compound & symmetry & method & remark & heat of formation [eV/atom] \\
\hline
Fe₃LaSr₂O₉ & P-3m1, trigonal & GGA-PBEsol & - & -2.28 \\
Cd₆SSe₄Te & P3m1, trigonal & LDA & doubtful: it includes the strain energy of another functional's geometry & -0.44 \\